Relaxed structures from a DFT study of these cases:
- H2 adsorbed on β-Si3N4(0001) with 6.0 OH and 6.0 NH per nm², carrying the product of O-H* + RuCp2 → O-Ru(C5H5)* + CpH
- the reaction Ru(C5H5)* + H2 → RuH(C5H5)* + H* (with that H on an atom that held the fragment) on β-Si3N4(0001) with 6.0 OH and 6.0 NH per nm², carrying the product of O-H* + RuCp2 → O-Ru(C5H5)* + CpH
- the reaction Ru(C5H5)* + H2 → RuH* + CpH on β-Si3N4(0001) with 6.0 OH and 6.0 NH per nm², carrying the product of O-H* + RuCp2 → O-Ru(C5H5)* + CpH

They can include metastable forms and reference structures, such as a clean host or a free molecule. Learned potentials proposed many of the starting structures, and made any amorphous part.

A slab (C5H40N60O9RuSi45), relaxed in r2SCAN+rVV10 with the first 60 atoms held:
160
Lattice="13.1581 0 0 -6.5791 11.3953 0 0 0 27.5" pbc="T T F"
H 10.907 0.976 6
H 6.859 1.361 6
H 1.971 1.461 6
H 4.328 4.775 6
H 0.28 5.159 6
H 8.55 5.26 6
H -2.251 8.573 6
H 6.859 8.958 6
H 1.971 9.058 6
H 4.546 1.866 6.36
H -0.657 2.727 6.36
H 9.269 3.005 6.359
H -2.033 5.664 6.36
H 5.922 6.525 6.36
H 2.689 6.803 6.359
H 4.546 9.463 6.36
H -0.657 10.323 6.36
H -3.89 10.602 6.359
N 8.772 0 7.197
Si 10.487 0.212 7.197
Si 7.731 1.379 7.197
Si 1.52 2.207 7.197
N -0.203 2.392 7.197
N 4.609 2.426 7.197
N 8.752 2.779 7.197
N 2.193 3.798 7.197
Si 3.908 4.011 7.197
Si 1.152 5.177 7.197
Si 8.099 6.006 7.197
N -1.97 6.225 7.197
N 6.376 6.191 7.197
N 2.173 6.577 7.197
N -4.386 7.597 7.197
Si -2.672 7.809 7.197
Si 7.731 8.975 7.197
Si 1.52 9.804 7.197
N -0.203 9.989 7.197
N 4.609 10.023 7.197
N -4.406 10.375 7.197
N 4.386 0 8.649
N 10.985 1.02 8.649
N 1.97 1.372 8.649
N 6.783 1.406 8.649
Si 5.059 1.591 8.649
Si -1.152 2.42 8.649
Si 9.251 3.586 8.649
N -2.193 3.799 8.649
N 4.406 4.818 8.649
N 0.203 5.205 8.649
N 8.549 5.171 8.649
Si -1.52 5.389 8.649
Si 5.427 6.218 8.649
Si 2.672 7.384 8.649
N 4.386 7.597 8.649
N -2.173 8.617 8.649
N 1.97 8.969 8.649
N 6.782 9.003 8.649
Si 5.059 9.188 8.649
Si -1.152 10.017 8.649
Si -3.908 11.183 8.649
N 8.772 0 10.124
Si 10.493 0.198 10.098
Si 7.74 1.391 10.098
Si 1.51 2.212 10.101
N -0.219 2.395 10.1
N 4.616 2.412 10.098
N 8.766 2.79 10.099
N 2.194 3.803 10.116
Si 3.913 3.999 10.097
Si 1.16 5.191 10.097
Si 8.084 6.007 10.099
N -1.967 6.206 10.098
N 6.358 6.193 10.099
N 2.185 6.592 10.101
N -4.384 7.595 10.119
Si -2.665 7.795 10.099
Si 7.739 8.985 10.098
Si 1.502 9.806 10.098
N -0.223 9.995 10.1
N 4.614 10.005 10.1
N -4.398 10.389 10.099
N 4.417 4.794 11.549
N 0.218 5.231 11.547
N 6.795 8.993 11.543
N 10.995 0.994 11.551
N 1.959 1.39 11.553
N 6.8 1.431 11.551
Si 5.075 1.587 11.559
Si -1.159 2.403 11.565
Si 9.248 3.603 11.561
N 8.518 5.169 11.55
Si -1.503 5.387 11.561
Si 5.414 6.204 11.562
Si 2.663 7.405 11.564
N -2.16 8.588 11.551
N 1.938 8.975 11.552
Si 5.081 9.18 11.561
Si -1.174 10.004 11.561
Si -3.922 11.203 11.566
N 4.383 0.004 11.655
N -2.19 3.796 11.662
N 4.382 7.595 11.663
N -4.428 10.317 12.926
Si 10.473 0.218 13.017
Si 7.734 1.363 13.014
Si 1.541 2.211 13.027
N -0.165 2.417 12.975
N 4.571 2.445 12.968
N 8.767 2.732 12.97
Si 3.886 4.021 13.013
Si 1.15 5.161 13.011
Si 8.112 6.009 13.019
N -2.024 6.24 12.962
N 6.407 6.213 12.973
N 2.173 6.54 12.973
Si -2.696 7.825 13.022
Si 7.732 8.954 13.013
Si 1.532 9.817 13.017
N -0.172 10.027 12.967
N 4.568 10.038 12.965
N 2.191 3.807 13.125
N 8.772 0.002 13.154
N 8.767 7.588 13.157
H 4.123 1.818 13.64
H 9.544 2.631 13.624
H -0.467 3.138 13.63
H -2.485 5.618 13.624
H 2.947 6.44 13.63
H 6.109 6.939 13.626
H 4.122 9.415 13.638
H -0.48 10.759 13.605
H -3.933 10.559 13.78
H 11.858 1.395 14.224
H 6 1.963 14.191
H 8.453 4.216 14.22
H 5.265 5.206 14.224
H -0.565 5.758 14.231
H 1.863 8.032 14.231
H -1.283 8.981 14.2
O 10.941 1.085 14.319
O 6.743 1.346 14.317
O 2.025 1.406 14.343
O 4.353 4.882 14.321
O 0.166 5.123 14.315
O 8.626 5.167 14.321
O -2.186 8.644 14.337
O 6.761 8.915 14.329
O 2.041 8.983 14.325
H 6.062 9.586 14.276
H -1.169 10.959 15.717
Ru 2.844 0.791 15.951
C -1.92 11.238 16.438
H -3.249 9.442 16.53
H 5.25 1.944 16.946
C -3.012 10.432 16.89
C 4.582 1.109 17.101
C -3.754 11.197 17.838
C 3.446 1.078 17.967
H -4.67 10.888 18.318
H 3.086 1.899 18.566

A slab (C5H42N60O9RuSi45), relaxed in r2SCAN+rVV10 with the first 60 atoms held:
162
Lattice="13.1581 0 0 -6.5791 11.3953 0 0 0 27.5" pbc="T T F"
H 10.907 0.976 6
H 6.859 1.361 6
H 1.971 1.461 6
H 4.328 4.775 6
H 0.28 5.159 6
H 8.55 5.26 6
H -2.251 8.573 6
H 6.859 8.958 6
H 1.971 9.058 6
H 4.546 1.866 6.36
H -0.657 2.727 6.36
H 9.269 3.005 6.359
H -2.033 5.664 6.36
H 5.922 6.525 6.36
H 2.689 6.803 6.359
H 4.546 9.463 6.36
H -0.657 10.323 6.36
H -3.89 10.602 6.359
N 8.772 0 7.197
Si 10.487 0.212 7.197
Si 7.731 1.379 7.197
Si 1.52 2.207 7.197
N -0.203 2.392 7.197
N 4.609 2.426 7.197
N 8.752 2.779 7.197
N 2.193 3.798 7.197
Si 3.908 4.011 7.197
Si 1.152 5.177 7.197
Si 8.099 6.006 7.197
N -1.97 6.225 7.197
N 6.376 6.191 7.197
N 2.173 6.577 7.197
N -4.386 7.597 7.197
Si -2.672 7.809 7.197
Si 7.731 8.975 7.197
Si 1.52 9.804 7.197
N -0.203 9.989 7.197
N 4.609 10.023 7.197
N -4.406 10.375 7.197
N 4.386 0 8.649
N 10.985 1.02 8.649
N 1.97 1.372 8.649
N 6.783 1.406 8.649
Si 5.059 1.591 8.649
Si -1.152 2.42 8.649
Si 9.251 3.586 8.649
N -2.193 3.799 8.649
N 4.406 4.818 8.649
N 0.203 5.205 8.649
N 8.549 5.171 8.649
Si -1.52 5.389 8.649
Si 5.427 6.218 8.649
Si 2.672 7.384 8.649
N 4.386 7.597 8.649
N -2.173 8.617 8.649
N 1.97 8.969 8.649
N 6.782 9.003 8.649
Si 5.059 9.188 8.649
Si -1.152 10.017 8.649
Si -3.908 11.183 8.649
N 8.773 0 10.123
Si 10.494 0.198 10.099
Si 7.741 1.391 10.098
Si 1.51 2.212 10.103
N -0.218 2.396 10.1
N 4.618 2.416 10.095
N 8.767 2.791 10.1
N 2.194 3.804 10.117
Si 3.913 4 10.096
Si 1.159 5.19 10.097
Si 8.084 6.007 10.098
N -1.965 6.208 10.098
N 6.358 6.191 10.099
N 2.182 6.593 10.1
N -4.384 7.593 10.119
Si -2.665 7.797 10.101
Si 7.737 8.981 10.098
Si 1.502 9.807 10.098
N -0.223 9.994 10.101
N 4.614 10.004 10.1
N -4.396 10.384 10.1
N 4.417 4.796 11.548
N 0.217 5.229 11.548
N 6.791 8.972 11.541
N 4.385 0.009 11.644
N 10.997 0.993 11.551
N 1.963 1.396 11.552
N 6.802 1.433 11.551
Si 5.078 1.588 11.553
Si -1.158 2.403 11.566
Si 9.247 3.604 11.563
N 8.518 5.171 11.551
Si -1.506 5.387 11.562
Si 5.415 6.207 11.561
Si 2.659 7.405 11.562
N -2.167 8.596 11.554
N 1.938 8.976 11.552
Si 5.081 9.175 11.558
Si -1.176 10.01 11.562
Si -3.923 11.205 11.565
N -2.19 3.795 11.663
N 4.378 7.593 11.663
N -4.445 10.339 12.928
Si 10.474 0.217 13.016
Si 7.732 1.362 13.017
Si 1.546 2.198 13.04
N -0.163 2.418 12.976
N 4.572 2.445 12.965
N 8.765 2.733 12.973
Si 3.889 4.021 13.007
Si 1.149 5.159 13.011
Si 8.116 6.018 13.017
N -2.026 6.243 12.959
N 6.408 6.217 12.974
N 2.172 6.538 12.973
Si -2.693 7.833 13.029
Si 7.734 8.967 13.013
Si 1.531 9.818 13.017
N -0.172 10.026 12.968
N 4.566 10.034 12.965
N 2.192 3.805 13.147
N 8.773 0.002 13.158
N 8.768 7.599 13.156
H 4.084 1.811 13.601
H 9.543 2.632 13.625
H -0.466 3.143 13.626
H -2.488 5.622 13.623
H 2.951 6.436 13.624
H 6.11 6.946 13.623
H 4.104 9.411 13.626
H -0.486 10.737 13.628
H -4.344 10.901 13.773
H 11.863 1.402 14.205
H 5.99 1.959 14.182
H 8.454 4.225 14.217
H 5.269 5.211 14.213
H -0.567 5.756 14.232
H 1.866 8.027 14.219
H -1.247 8.95 14.197
H 6.032 9.59 14.225
O 10.95 1.082 14.318
O 2.06 1.326 14.287
O 6.737 1.345 14.318
O 4.357 4.885 14.316
O 0.168 5.125 14.32
O 8.629 5.176 14.32
O -2.151 8.623 14.348
O 2.042 8.978 14.321
O 6.761 8.956 14.329
H -2.691 10.334 15.694
H 2.487 3.289 15.754
Ru 2.758 1.56 16.154
H 2.852 3.244 16.524
C -2.932 11.033 16.484
H 5.499 0.909 16.65
C 4.497 0.691 16.99
H -5.038 10.501 16.975
C -4.17 11.115 17.166
C 3.794 1.364 18.036
C 2.487 0.805 18.119
H 4.165 2.199 18.608
H 1.701 1.119 18.786

A slab (C5H42N60O9RuSi45), relaxed in r2SCAN+rVV10 with the first 60 atoms held:
162
Lattice="13.1581 0 0 -6.5791 11.3953 0 0 0 27.5" pbc="T T F"
H 10.907 0.976 6
H 6.859 1.361 6
H 1.971 1.461 6
H 4.328 4.775 6
H 0.28 5.159 6
H 8.55 5.26 6
H -2.251 8.573 6
H 6.859 8.958 6
H 1.971 9.058 6
H 4.546 1.866 6.36
H -0.657 2.727 6.36
H 9.269 3.005 6.359
H -2.033 5.664 6.36
H 5.922 6.525 6.36
H 2.689 6.803 6.359
H 4.546 9.463 6.36
H -0.657 10.323 6.36
H -3.89 10.602 6.359
N 8.772 0 7.197
Si 10.487 0.212 7.197
Si 7.731 1.379 7.197
Si 1.52 2.207 7.197
N -0.203 2.392 7.197
N 4.609 2.426 7.197
N 8.752 2.779 7.197
N 2.193 3.798 7.197
Si 3.908 4.011 7.197
Si 1.152 5.177 7.197
Si 8.099 6.006 7.197
N -1.97 6.225 7.197
N 6.376 6.191 7.197
N 2.173 6.577 7.197
N -4.386 7.597 7.197
Si -2.672 7.809 7.197
Si 7.731 8.975 7.197
Si 1.52 9.804 7.197
N -0.203 9.989 7.197
N 4.609 10.023 7.197
N -4.406 10.375 7.197
N 4.386 0 8.649
N 10.985 1.02 8.649
N 1.97 1.372 8.649
N 6.783 1.406 8.649
Si 5.059 1.591 8.649
Si -1.152 2.42 8.649
Si 9.251 3.586 8.649
N -2.193 3.799 8.649
N 4.406 4.818 8.649
N 0.203 5.205 8.649
N 8.549 5.171 8.649
Si -1.52 5.389 8.649
Si 5.427 6.218 8.649
Si 2.672 7.384 8.649
N 4.386 7.597 8.649
N -2.173 8.617 8.649
N 1.97 8.969 8.649
N 6.782 9.003 8.649
Si 5.059 9.188 8.649
Si -1.152 10.017 8.649
Si -3.908 11.183 8.649
N 8.773 0 10.124
Si 10.494 0.198 10.099
Si 7.74 1.391 10.098
Si 1.51 2.213 10.1
N -0.219 2.397 10.102
N 4.616 2.413 10.096
N 8.769 2.789 10.1
N 2.194 3.804 10.112
Si 3.913 3.999 10.096
Si 1.16 5.19 10.096
Si 8.085 6.005 10.099
N -1.968 6.205 10.099
N 6.359 6.192 10.099
N 2.183 6.592 10.1
N -4.384 7.594 10.122
Si -2.664 7.795 10.1
Si 7.739 8.983 10.097
Si 1.502 9.806 10.098
N -0.223 9.995 10.101
N 4.613 10.004 10.1
N -4.397 10.386 10.098
N 1.958 1.392 11.547
N 6.798 1.432 11.55
N 4.418 4.794 11.547
N 0.217 5.229 11.546
N 6.791 8.985 11.541
N 11 0.991 11.553
Si 5.074 1.589 11.559
Si -1.152 2.399 11.571
Si 9.25 3.6 11.564
N 8.521 5.168 11.551
Si -1.504 5.386 11.562
Si 5.414 6.204 11.56
Si 2.66 7.404 11.563
N -2.162 8.59 11.552
N 1.937 8.974 11.552
Si 5.078 9.177 11.559
Si -1.176 10.007 11.563
Si -3.923 11.207 11.561
N 4.383 0.006 11.652
N -2.186 3.792 11.671
N 4.38 7.593 11.663
N -4.431 10.313 12.914
Si 10.466 0.215 13.014
Si 7.726 1.36 13.017
Si 1.561 2.196 13.04
N -0.158 2.407 12.994
N 4.57 2.443 12.973
N 8.762 2.728 12.973
Si 3.887 4.02 13.01
Si 1.152 5.158 13.008
Si 8.113 6.008 13.019
N -2.023 6.244 12.963
N 6.408 6.213 12.971
N 2.172 6.54 12.974
Si -2.696 7.83 13.024
Si 7.731 8.953 13.006
Si 1.528 9.814 13.018
N -0.176 10.021 12.971
N 4.56 10.032 12.966
N 2.191 3.807 13.122
N 8.767 -0.001 13.158
N 8.766 7.588 13.163
H 4.036 1.824 13.593
H 9.539 2.625 13.626
H -0.441 3.166 13.615
H -2.488 5.622 13.623
H 2.95 6.434 13.625
H 6.108 6.936 13.625
H 4.099 9.407 13.627
H -0.479 10.746 13.62
H -4.037 10.657 13.782
H 11.847 1.449 14.132
H 5.973 1.945 14.164
H 8.45 4.216 14.223
H 5.265 5.205 14.222
H -0.57 5.75 14.218
H 1.869 8.025 14.22
H -1.285 8.977 14.216
H 6.042 9.582 14.242
O 10.953 1.09 14.305
O 6.725 1.338 14.31
O 2.176 1.373 14.27
O 4.35 4.889 14.316
O 0.163 5.117 14.31
O 8.625 5.167 14.323
O -2.19 8.646 14.343
O 6.76 8.933 14.326
O 2.042 8.976 14.322
H 0.173 1.38 15.766
H -2.101 11.053 15.835
H -4.093 9.245 16.021
Ru 1.768 0.63 16.082
H 0.095 0.846 16.43
C -2.931 11.094 16.524
C -3.991 10.136 16.624
C 3.366 0.747 17.453
H 3.945 1.649 17.589
C -4.885 10.56 17.656
H -5.783 10.044 17.957
C 2.166 0.409 18.168
H 1.701 1.003 18.939

A slab (C5H40N60O9RuSi45), relaxed in r2SCAN+rVV10 with the first 60 atoms held:
160
Lattice="13.1581 0 0 -6.5791 11.3953 0 0 0 27.5" pbc="T T F"
H 10.907 0.976 6
H 6.859 1.361 6
H 1.971 1.461 6
H 4.328 4.775 6
H 0.28 5.159 6
H 8.55 5.26 6
H -2.251 8.573 6
H 6.859 8.958 6
H 1.971 9.058 6
H 4.546 1.866 6.36
H -0.657 2.727 6.36
H 9.269 3.005 6.359
H -2.033 5.664 6.36
H 5.922 6.525 6.36
H 2.689 6.803 6.359
H 4.546 9.463 6.36
H -0.657 10.323 6.36
H -3.89 10.602 6.359
N 8.772 0 7.197
Si 10.487 0.212 7.197
Si 7.731 1.379 7.197
Si 1.52 2.207 7.197
N -0.203 2.392 7.197
N 4.609 2.426 7.197
N 8.752 2.779 7.197
N 2.193 3.798 7.197
Si 3.908 4.011 7.197
Si 1.152 5.177 7.197
Si 8.099 6.006 7.197
N -1.97 6.225 7.197
N 6.376 6.191 7.197
N 2.173 6.577 7.197
N -4.386 7.597 7.197
Si -2.672 7.809 7.197
Si 7.731 8.975 7.197
Si 1.52 9.804 7.197
N -0.203 9.989 7.197
N 4.609 10.023 7.197
N -4.406 10.375 7.197
N 4.386 0 8.649
N 10.985 1.02 8.649
N 1.97 1.372 8.649
N 6.783 1.406 8.649
Si 5.059 1.591 8.649
Si -1.152 2.42 8.649
Si 9.251 3.586 8.649
N -2.193 3.799 8.649
N 4.406 4.818 8.649
N 0.203 5.205 8.649
N 8.549 5.171 8.649
Si -1.52 5.389 8.649
Si 5.427 6.218 8.649
Si 2.672 7.384 8.649
N 4.386 7.597 8.649
N -2.173 8.617 8.649
N 1.97 8.969 8.649
N 6.782 9.003 8.649
Si 5.059 9.188 8.649
Si -1.152 10.017 8.649
Si -3.908 11.183 8.649
N 8.772 0 10.123
Si 10.494 0.198 10.098
Si 7.74 1.39 10.098
Si 1.509 2.212 10.1
N -0.219 2.395 10.1
N 4.615 2.412 10.098
N 8.767 2.79 10.099
N 2.194 3.803 10.115
Si 3.913 3.999 10.097
Si 1.16 5.191 10.097
Si 8.084 6.007 10.099
N -1.968 6.206 10.097
N 6.358 6.193 10.099
N 2.185 6.592 10.1
N -4.384 7.595 10.12
Si -2.665 7.795 10.099
Si 7.74 8.984 10.098
Si 1.502 9.806 10.098
N -0.223 9.995 10.1
N 4.614 10.005 10.1
N -4.397 10.389 10.099
N 4.418 4.793 11.549
N 0.217 5.232 11.546
N 6.795 8.992 11.544
N 10.996 0.993 11.551
N 1.959 1.39 11.552
N 6.8 1.431 11.551
Si 5.076 1.587 11.559
Si -1.16 2.402 11.565
Si 9.248 3.603 11.561
N 8.518 5.169 11.551
Si -1.504 5.386 11.561
Si 5.414 6.204 11.562
Si 2.663 7.405 11.564
N -2.16 8.588 11.551
N 1.938 8.974 11.552
Si 5.081 9.179 11.561
Si -1.174 10.005 11.561
Si -3.922 11.203 11.566
N 4.383 0.004 11.655
N -2.19 3.796 11.661
N 4.382 7.595 11.663
N -4.428 10.317 12.925
Si 10.473 0.218 13.017
Si 7.735 1.362 13.014
Si 1.54 2.211 13.026
N -0.165 2.417 12.975
N 4.57 2.445 12.969
N 8.767 2.731 12.97
Si 3.886 4.021 13.013
Si 1.149 5.161 13.011
Si 8.113 6.01 13.019
N -2.023 6.24 12.962
N 6.408 6.215 12.973
N 2.174 6.539 12.973
Si -2.695 7.825 13.022
Si 7.732 8.954 13.013
Si 1.532 9.817 13.017
N -0.173 10.025 12.968
N 4.568 10.038 12.965
N 2.19 3.808 13.126
N 8.772 0.001 13.154
N 8.768 7.588 13.157
H 4.12 1.818 13.64
H 9.544 2.631 13.623
H -0.467 3.139 13.629
H -2.488 5.617 13.622
H 2.949 6.439 13.629
H 6.109 6.939 13.626
H 4.122 9.415 13.637
H -0.482 10.754 13.611
H -3.934 10.559 13.78
H 11.858 1.395 14.224
H 6.001 1.963 14.195
H 8.453 4.216 14.222
H 5.264 5.207 14.222
H -0.569 5.757 14.224
H 1.863 8.03 14.231
H -1.282 8.985 14.199
O 10.941 1.084 14.319
O 6.744 1.344 14.317
O 2.024 1.405 14.341
O 4.352 4.883 14.321
O 0.165 5.126 14.314
O 8.627 5.168 14.321
O -2.183 8.644 14.336
O 6.762 8.917 14.33
O 2.041 8.982 14.325
H 6.062 9.586 14.275
H -1.123 11.154 15.835
Ru 2.802 0.798 15.973
H -3.142 9.462 16.45
C -1.931 11.341 16.524
C -2.993 10.445 16.87
C 4.445 1.169 17.239
H 5.057 2.056 17.165
C -3.839 11.112 17.806
C 3.266 1.022 18.033
H -4.759 10.721 18.213
H 2.816 1.788 18.646

A slab (C5H42N60O9RuSi45), relaxed in r2SCAN+rVV10 with the first 60 atoms held:
162
Lattice="13.1581 0 0 -6.5791 11.3953 0 0 0 27.5" pbc="T T F"
H 10.907 0.976 6
H 6.859 1.361 6
H 1.971 1.461 6
H 4.328 4.775 6
H 0.28 5.159 6
H 8.55 5.26 6
H -2.251 8.573 6
H 6.859 8.958 6
H 1.971 9.058 6
H 4.546 1.866 6.36
H -0.657 2.727 6.36
H 9.268 3.005 6.359
H -2.033 5.664 6.36
H 5.922 6.525 6.36
H 2.69 6.803 6.359
H 4.546 9.463 6.36
H -0.657 10.323 6.36
H -3.89 10.602 6.359
N 8.772 0 7.197
Si 10.487 0.212 7.197
Si 7.731 1.378 7.197
Si 1.52 2.207 7.197
N -0.203 2.392 7.197
N 4.609 2.426 7.197
N 8.752 2.779 7.197
N 2.193 3.798 7.197
Si 3.908 4.011 7.197
Si 1.152 5.177 7.197
Si 8.099 6.006 7.197
N -1.97 6.225 7.197
N 6.376 6.19 7.197
N 2.173 6.577 7.197
N -4.386 7.597 7.197
Si -2.672 7.809 7.197
Si 7.731 8.975 7.197
Si 1.52 9.804 7.197
N -0.203 9.989 7.197
N 4.609 10.023 7.197
N -4.406 10.375 7.197
N 4.386 0 8.649
N 10.985 1.02 8.649
N 1.97 1.372 8.649
N 6.782 1.406 8.649
Si 5.059 1.591 8.649
Si -1.152 2.42 8.649
Si 9.251 3.586 8.649
N -2.193 3.798 8.649
N 4.406 4.818 8.649
N 0.203 5.205 8.649
N 8.549 5.171 8.649
Si -1.52 5.39 8.649
Si 5.427 6.218 8.649
Si 2.672 7.384 8.649
N 4.386 7.597 8.649
N -2.173 8.617 8.649
N 1.97 8.969 8.649
N 6.782 9.003 8.649
Si 5.059 9.188 8.649
Si -1.152 10.017 8.649
Si -3.908 11.183 8.649
Si 10.486 0.201 10.099
Si 7.74 1.39 10.096
Si 1.504 2.211 10.095
N -0.221 2.393 10.099
N 4.611 2.41 10.099
N 8.759 2.794 10.099
N 2.193 3.8 10.128
Si 3.914 4 10.101
Si 1.161 5.194 10.101
Si 8.083 6.007 10.097
N -1.962 6.207 10.102
N 6.357 6.196 10.102
N 2.192 6.588 10.1
N -4.384 7.594 10.114
Si -2.664 7.794 10.096
Si 7.738 8.981 10.101
Si 1.506 9.804 10.099
N -0.22 9.993 10.097
N 4.62 10.011 10.102
N -4.392 10.384 10.099
N 2.187 11.393 10.11
N 10.954 1.016 11.544
N 1.964 1.379 11.545
N 6.797 1.435 11.547
N -2.162 8.594 11.546
N 1.941 8.968 11.548
Si -3.9 11.2 11.548
Si 5.081 1.588 11.559
Si -1.18 2.402 11.556
Si 9.239 3.606 11.563
N 4.419 4.793 11.557
N 0.223 5.228 11.554
N 8.515 5.176 11.55
Si -1.498 5.381 11.565
Si 5.414 6.212 11.567
Si 2.673 7.406 11.565
N 6.809 9.019 11.559
Si 5.085 9.202 11.576
Si -1.154 9.998 11.562
N 10.956 3.802 11.655
N 4.393 7.606 11.664
N -2.185 11.393 11.66
N -0.158 2.42 12.916
N 4.585 10.086 12.946
Si 10.467 0.236 13.025
Si 7.729 1.361 13.013
Si 1.517 2.228 12.99
N 4.562 2.44 12.966
N 8.749 2.743 12.975
Si 3.894 4.02 13.024
Si 1.147 5.153 13.026
Si 8.117 6.027 13.012
N -2.007 6.24 12.972
N 6.412 6.23 12.976
N 2.191 6.516 12.959
Si -2.683 7.815 13.008
Si 7.729 8.968 13.031
Si 1.551 9.813 13.018
N -0.162 10.011 12.968
N -4.384 10.351 12.989
N 8.761 0.005 13.12
N -4.379 7.606 13.12
N 2.196 3.789 13.185
H 4.135 1.812 13.643
H 9.522 2.649 13.635
H -2.477 5.62 13.632
H 2.948 6.454 13.639
H 6.093 6.929 13.646
H -3.573 10.177 13.588
H -0.462 10.73 13.626
H -0.59 2.793 13.754
H 4.449 9.504 13.766
H 1.908 0.304 13.932
H 8.458 4.247 14.23
H 5.278 5.193 14.247
H -0.551 5.803 14.226
H -1.314 9.012 14.222
O 10.853 1.123 14.334
O 1.964 1.254 14.267
O 6.747 1.324 14.32
H 6.039 1.983 14.257
O 4.366 4.871 14.335
O 0.184 5.177 14.34
O 8.644 5.197 14.317
H 1.846 8.042 14.268
O -2.231 8.698 14.306
O 2.042 8.989 14.334
O 6.785 8.922 14.352
H 11.709 0.93 14.789
H 6.607 9.788 14.783
H 6.515 11.264 15.358
H -1.241 3.448 15.915
Ru 0.616 1.283 15.985
H 1.311 4.117 16.458
C -0.576 2.905 16.57
C 0.777 3.282 16.884
C -0.926 1.741 17.343
H 11.273 1.247 17.35
C 1.286 2.305 17.764
C 0.242 1.345 18.054
H 2.3 2.251 18.134
H 0.335 0.487 18.701

A slab (C5H42N60O9RuSi45), relaxed in r2SCAN+rVV10 with the first 60 atoms held:
162
Lattice="13.1581 0 0 -6.5791 11.3953 0 0 0 27.5" pbc="T T F"
H 10.907 0.976 6
H 6.859 1.361 6
H 1.971 1.461 6
H 4.328 4.775 6
H 0.28 5.159 6
H 8.55 5.26 6
H -2.251 8.573 6
H 6.859 8.958 6
H 1.971 9.058 6
H 4.546 1.866 6.36
H -0.657 2.727 6.36
H 9.269 3.005 6.359
H -2.033 5.664 6.36
H 5.922 6.525 6.36
H 2.689 6.803 6.359
H 4.546 9.463 6.36
H -0.657 10.323 6.36
H -3.89 10.602 6.359
N 8.772 0 7.197
Si 10.487 0.212 7.197
Si 7.731 1.379 7.197
Si 1.52 2.207 7.197
N -0.203 2.392 7.197
N 4.609 2.426 7.197
N 8.752 2.779 7.197
N 2.193 3.798 7.197
Si 3.908 4.011 7.197
Si 1.152 5.177 7.197
Si 8.099 6.006 7.197
N -1.97 6.225 7.197
N 6.376 6.191 7.197
N 2.173 6.577 7.197
N -4.386 7.597 7.197
Si -2.672 7.809 7.197
Si 7.731 8.975 7.197
Si 1.52 9.804 7.197
N -0.203 9.989 7.197
N 4.609 10.023 7.197
N -4.406 10.375 7.197
N 4.386 0 8.649
N 10.985 1.02 8.649
N 1.97 1.372 8.649
N 6.783 1.406 8.649
Si 5.059 1.591 8.649
Si -1.152 2.42 8.649
Si 9.251 3.586 8.649
N -2.193 3.799 8.649
N 4.406 4.818 8.649
N 0.203 5.205 8.649
N 8.549 5.171 8.649
Si -1.52 5.389 8.649
Si 5.427 6.218 8.649
Si 2.672 7.384 8.649
N 4.386 7.597 8.649
N -2.173 8.617 8.649
N 1.97 8.969 8.649
N 6.782 9.003 8.649
Si 5.059 9.188 8.649
Si -1.152 10.017 8.649
Si -3.908 11.183 8.649
N 8.773 0 10.124
Si 10.494 0.198 10.099
Si 7.741 1.391 10.098
Si 1.51 2.212 10.102
N -0.219 2.396 10.1
N 4.618 2.416 10.095
N 8.767 2.79 10.1
N 2.194 3.804 10.117
Si 3.913 4 10.096
Si 1.159 5.19 10.097
Si 8.084 6.006 10.098
N -1.966 6.208 10.098
N 6.358 6.191 10.099
N 2.182 6.593 10.1
N -4.384 7.593 10.119
Si -2.665 7.797 10.101
Si 7.738 8.981 10.098
Si 1.502 9.807 10.098
N -0.223 9.994 10.101
N 4.614 10.004 10.1
N -4.395 10.384 10.1
N 4.416 4.796 11.547
N 0.217 5.228 11.548
N 6.791 8.971 11.541
N 4.385 0.01 11.644
N 10.998 0.993 11.551
N 1.963 1.396 11.551
N 6.802 1.432 11.551
Si 5.079 1.589 11.554
Si -1.158 2.403 11.566
Si 9.247 3.604 11.563
N 8.518 5.171 11.551
Si -1.506 5.387 11.561
Si 5.415 6.207 11.561
Si 2.659 7.405 11.562
N -2.168 8.596 11.554
N 1.938 8.975 11.552
Si 5.081 9.175 11.558
Si -1.176 10.01 11.562
Si -3.922 11.205 11.565
N -2.191 3.795 11.663
N 4.378 7.593 11.664
N -4.443 10.338 12.928
Si 10.475 0.217 13.017
Si 7.732 1.361 13.018
Si 1.546 2.199 13.039
N -0.163 2.419 12.975
N 4.577 2.448 12.966
N 8.763 2.733 12.973
Si 3.889 4.022 13.008
Si 1.149 5.159 13.011
Si 8.115 6.018 13.017
N -2.026 6.242 12.959
N 6.407 6.215 12.975
N 2.172 6.538 12.972
Si -2.693 7.832 13.029
Si 7.734 8.967 13.013
Si 1.531 9.818 13.017
N -0.172 10.026 12.968
N 4.567 10.034 12.965
N 2.192 3.805 13.147
N 8.774 0.002 13.158
N 8.768 7.599 13.156
H 4.09 1.815 13.603
H 9.54 2.633 13.626
H -0.466 3.143 13.625
H -2.489 5.621 13.622
H 2.95 6.437 13.624
H 6.109 6.943 13.624
H 4.103 9.411 13.626
H -0.486 10.736 13.629
H -4.348 10.903 13.772
H 11.865 1.4 14.206
H 5.994 1.959 14.187
H 8.453 4.225 14.218
H 5.267 5.212 14.215
H -0.567 5.756 14.23
H 1.866 8.027 14.219
H -1.245 8.949 14.194
H 6.03 9.591 14.221
O 10.952 1.081 14.318
O 2.057 1.324 14.284
O 6.738 1.342 14.319
O 4.355 4.887 14.317
O 0.168 5.125 14.319
O 8.629 5.176 14.32
O -2.149 8.621 14.347
O 2.043 8.978 14.321
O 6.761 8.959 14.329
H -2.672 10.339 15.681
H 2.476 3.274 15.778
Ru 2.727 1.536 16.161
C -2.952 11.015 16.478
H 2.824 3.216 16.555
H 5.455 0.909 16.749
H -5.067 10.442 16.87
C 4.443 0.67 17.044
C -4.216 11.061 17.113
C 2.389 0.73 18.093
C 3.691 1.306 18.078
H 1.571 1.019 18.735
H 4.027 2.129 18.689
